Calculated properties

Within GW (G0W0 from PBE), rock-salt LiCl in Fm-3m is found to have a calculated smallest direct gap of 9.189 eV. Experiment gives it a band gap of 9.4 eV (rock salt, mostly low-temperature values).
Within MACE-MPA-0 (machine-learned potential), NaGdO₂ in I4₁/amd, #141 is found to have a lowest optical phonon at the zone centre (negative if imaginary) of 68.35 cm⁻¹.